Computed values

MoBr$_{4}$ adsorbed on Mo(110) already carrying 10.7 H adatoms per square nanometre, slab cell with a surface area of 1.12 nm² by r²SCAN+rVV10//rev-vdW-DF2 (remark: the same calculation in rev-vdW-DF2 missed its lab check on clean surfaces; it may split as it lands) → adsorption energy (negative values indicate binding) -5.15 eV
amorphous InGaZnO$_{4}$, O atom (bonded to 2 In, 1 Ga and 1 Zn; to 1 In and 2 Ga without the defect; 2.39 Å from the defect) at an O vacancy with one H 2.3 Å away (charge -1; as H on metal; the missing O was bonded to 1 In and 2 Ga; the metals nearest to the vacant site are Ga at 1.5 Å, Zn at 1.6 Å, Zn at 2.3 Å, Ga at 2.5 Å and Ga at 3.0 Å) by HSE06 on r²SCAN geometries (remark: such values missed their lab check; a learned potential made the glass; metals trap two of the electrons, and in HSE06 such forms are almost never as stable as charge +1) → electric quadrupole coupling constant C_Q of the O-17 nucleus -3.75 MHz